DFT results

compound & symmetry & system & method & remark & result \\
\hline
Ru$_{3}$Co & Imm2 & - & MACE-MPA-0 (machine-learned potential) & - & volume 13.1 Å3/atom \\
B$_{3}$Al$_{4}$NAs$_{6}$ & R3m & - & r²SCAN & - & volume 17.1 Å3/atom \\
AgAlAs2P2 & C2, monoclinic & - & MACE-MPA-0 (machine-learned potential) & - & lowest zone-centre optic mode frequency (negative when imaginary) 14.99 cm⁻¹ \\
Ag$_{3}$CuCl$_{2}$Br$_{2}$ & R$\bar{3}$m & - & GFN1-xTB (tight binding) & doubtful & directionally averaged hole effective mass (harmonic mean) 3.799 mₑ \\
HfWO$_{4}$ & P2$_{1}$ & (001)-plane biaxial strain: +1.5% & PBE & - & a-axis lattice constant 5.154 angstrom; unit-cell edge length b 5.117 angstrom; unit-cell parameter c 5.248 angstrom; crystallographic density D$_{x}$ 10.47 g/cm3; mean NN distance 2.073 angstrom; shortest center-to-vertex distance in the Hf coordination polyhedron 2.066 angstrom \\
Sb$_{3}$AsSe$_{3}$ & R3m & under uniaxial strain of -2.4% in the [1$\bar{1}$00] direction & PBE+D3(BJ) & doubtful & m$_{e}$* 1.35 mₑ \\
Mg$_{2}$TiSiO$_{6}$ & R3 & under uniaxial strain of +2% in the [0001] direction & PBE & - & lowest zone-centre optic mode frequency (negative when imaginary) 216.6 cm⁻¹ \\
CdZnTe2 & R3m & -4.5% biaxial strain in the (0001) plane & bond-order (force field) & - & volume 29.0 Å3/atom \\